Simulation summary

transition-state theory on r2SCAN+rVV10 run on amorphous SiO2 surface with an OH density of 4.1 nm⁻², reaction O-H* + HfCl4 → O-HfCl3* + HCl at a full inhibitor layer of pivalic acid (bound by tBuCOOH + OH* → C5H9O2* + H2O; 2.8 per nm²), less one molecule per cell,, surface cell area 1.45 nm², p = 10 Pa (remark: not checked against measurements; one patch of a glass that a learned potential made; the slab has a lower form; with estimated vibrations) finished: log10 k_des (k_des in s⁻¹) for the gaseous product at 250 °C = 11.9, log10 of the reactive uptake coefficient at 250 °C = 0.0